Calculated properties

BP (F-43m), Sb on B's site at the coherent twin boundary on (111), a rotation twin, charge 0, relative to its site in the bulk by PBEsol on rescaled r2SCAN geometries (VASP) (remark: not checked against measurements; a lower structure may be missing) => site energy (1.0 Å from the fault's middle towards the anion face, in hexagonal stacking) 0.112 eV, site energy (1.6 Å from the fault's middle towards the cation face, in cubic stacking) -0.094 eV